DFT results

1. C14H17N3S (space group P-1): r2SCAN+rVV10 shifted to the HSE06 gap long-wavelength refractive index 2.02, ion-clamped dielectric constant 4.07, real part of the complex refractive index at 589 nm 2.50, long-wavelength birefringence 0.897, birefringence Δn at 589 nm 1.875, E_onset (direct absorption, α = 1/μm) 2.43 eV
2. NpSb2 (space group #64): r2SCAN+rVV10 magnetization M 0.00 μB/atom
3. Sc4Ge2N (space group #139): r2SCAN plasma frequency ωp 2.30 eV, rms band velocity at the Fermi level 2.27 ×10⁵ m/s, product of electrical resistivity ρ and carrier mean free path λ 23.4 ×10⁻¹⁶ Ω m², minimum plasma frequency 2.23 eV, largest principal value of ωp 2.34 eV, ρ0λ along the best axis 23.0 ×10⁻¹⁶ Ω m²
4. BaHfF6 (space group #67): GW (G0W0 from r2SCAN) theoretical energy band gap 11.63 eV
5. Ca2PbSe3 (space group #71): r2SCAN+rVV10 hole mass along the b-axis 0.15 m0, hole mass parallel to the c-axis 1.6 m0, a-axis hole mass mh,a 5.1 m0
6. Ni3IrSb8 (space group #10): r2SCAN elastic constant C46 2.0 GPa
7. Rb6MnS4 (space group P63mc): HSE06 theoretical energy band gap 2.47 eV
8. TiVZn (space group #11): r2SCAN magnetization M 0.00 μB/atom